- Mg2Sr5 (space group C2/c, #15): DFT-r2SCAN Sr–Mg nearest-neighbor distance 3.56 Å
- Au2La4O9 (space group Pbcn, #60): DFT-r2SCAN Au–O nearest-neighbor distance 1.98 Å, La–O nearest-neighbor distance 2.40 Å
- SrYSi2 (space group Amm2): DFT-r2SCAN Si–Si nearest-neighbor distance 2.47 Å, Y–Si nearest-neighbor distance 3.04 Å, Sr–Si nearest-neighbor distance 3.13 Å
- B6MgMn2 (space group Immm, #71): DFT-r2SCAN B–B nearest-neighbor distance 1.71 Å, Mn–B nearest-neighbor distance 2.08 Å, Mg–B nearest-neighbor distance 2.78 Å
- Ca2PdAl (space group R3m): r2SCAN+rVV10 Pd–Al nearest-neighbor distance 2.47 Å, Ca–Pd nearest-neighbor distance 3.16 Å, Ca–Al nearest-neighbor distance 3.17 Å
- AlBa2BiO6 (space group Fm-3m, #225): DFT-r2SCAN Al–O nearest-neighbor distance 1.95 Å, Bi–O nearest-neighbor distance 2.11 Å, Ba–O nearest-neighbor distance 2.87 Å
- CoRh2Sn (space group I4/mmm, #139): DFT-r2SCAN Rh–Co nearest-neighbor distance 2.67 Å, Rh–Sn nearest-neighbor distance 2.67 Å
- Al2Ba8In (space group Immm, #71): DFT-r2SCAN Ba–Ba nearest-neighbor distance 3.50 Å, Ba–Al nearest-neighbor distance 3.61 Å, Ba–In nearest-neighbor distance 3.80 Å
- Nb14PtRu (space group Cmmm, #65): DFT-r2SCAN Nb–Ru nearest-neighbor distance 2.74 Å, Nb–Nb nearest-neighbor distance 2.78 Å, Nb–Pt nearest-neighbor distance 2.79 Å
- C28H32Cl2MnN8O2 (space group P-1, #2): r2SCAN+rVV10 H–O nearest-neighbor distance 0.99 Å, H–C nearest-neighbor distance 1.08 Å, N–C nearest-neighbor distance 1.33 Å, C–C nearest-neighbor distance 1.36 Å, H–Cl nearest-neighbor distance 2.12 Å, N–Mn nearest-neighbor distance 2.22 Å
- P4Pd4TiZr2 (space group Pm, #6): DFT-r2SCAN Pd–P nearest-neighbor distance 2.40 Å, Ti–P nearest-neighbor distance 2.46 Å, Zr–P nearest-neighbor distance 2.66 Å
- Br8NOs2 (space group C2/m, #12): r2SCAN+rVV10 Os–N nearest-neighbor distance 1.75 Å, Os–Br nearest-neighbor distance 2.43 Å
- Y12Rh6Bi (space group Im-3): DFT-r2SCAN Rh–Rh nearest-neighbor distance 2.53 Å, Y–Rh nearest-neighbor distance 2.63 Å, Y–Bi nearest-neighbor distance 3.59 Å
- C10H8Cl3NOS (space group P-1, #2): r2SCAN+rVV10 C–H nearest-neighbor distance 1.08 Å, C–O nearest-neighbor distance 1.22 Å, C–N nearest-neighbor distance 1.38 Å, C–C nearest-neighbor distance 1.39 Å, C–Cl nearest-neighbor distance 1.78 Å, C–S nearest-neighbor distance 1.80 Å
- MoTi5Zn2 (space group I4/mmm, #139): DFT-r2SCAN Ti–Mo nearest-neighbor distance 2.74 Å, Ti–Ti nearest-neighbor distance 2.74 Å, Ti–Zn nearest-neighbor distance 2.76 Å
- RhAsS (space group P213): DFT-r2SCAN As–S nearest-neighbor distance 2.29 Å, Rh–S nearest-neighbor distance 2.42 Å